Q: What does DFT (PBEsol) give for GaAl2Au3Se6 [C2/m]?
A: The average distance between Al and its 6 nearest neighbours is 2.540 Å and the average distance between Ga and its 6 nearest neighbours is 2.573 Å.

Task: estimate the hybrid DFT (HSE06) result for Ga3AlY4O12 [P-1].
Answer: average distance between Al and its 6 nearest neighbours 1.926 Å

Task: estimate the DFT (r2SCAN) result for HfAl2MgN4 [P2/m].
Answer: average distance between Al and its 6 nearest neighbours 2.078 Å

Q: What does r²SCAN+D3(BJ) give for Al3InO4Cl4 [Fmm2]?
A: The average distance between Al and its 6 nearest neighbours is 2.072 Å.

Task: estimate the DFT (r2SCAN) result for YSc2Al2N5 [Cm].
Answer: average distance between Al and its 6 nearest neighbours 2.156 Å

Q: What does DFT (r2SCAN) give for GaAlInSc2N5 [Cm]?
A: The average distance between Al and its 6 nearest neighbours is 2.118 Å and the average distance between Ga and its 6 nearest neighbours is 2.177 Å.

Q: What does DFT (r2SCAN) give for Al2Sc2AsS3 [Imm2]?
A: The average distance between Al and its 6 nearest neighbours is 2.622 Å.

Q: What does DFT (PBEsol) give for Zn5Al3P4 [Cm]?
A: The average distance between Al and its 6 nearest neighbours is 2.703 Å and the average distance between Zn and its 6 nearest neighbours is 2.626 Å.

Task: estimate the DFT (PBEsol) result for Al2BiAsTe4 [P2/m].
Answer: average distance between Al and its 6 nearest neighbours 2.895 Å

Q: What does DFT (r2SCAN) give for GaAl2Ag3O6 [C2/m]?
A: The average distance between Al and its 6 nearest neighbours is 1.921 Å and the average distance between Ga and its 6 nearest neighbours is 1.988 Å.

Task: estimate the hybrid DFT (HSE06) result for GaScAl2N4 [Cm].
Answer: average distance between Al and its 6 nearest neighbours 2.074 Å and average distance between Sc and its 6 nearest neighbours 2.163 Å

Task: estimate the DFT (r2SCAN) result for InAl3Ca2O8 [Pm].
Answer: average distance between Al and its 6 nearest neighbours 1.942 Å and average distance between In and its 6 nearest neighbours 2.115 Å